Simulation summary

According to PET-OMAD-S (machine-learned potential), the (010) surface of Pt3Se4Te2 (space group C2/m) (5.8 Å slab) has a surface energy per unit area of 0.86 J/m^2.
According to PBE+D3, the (010) surface of Ga2AlSb3 (space group Imm2) (6.5 Å slab) (remark: doubtful: it includes the strain energy of another functional's geometry) has a surface energy per unit area of 0.63 J/m^2.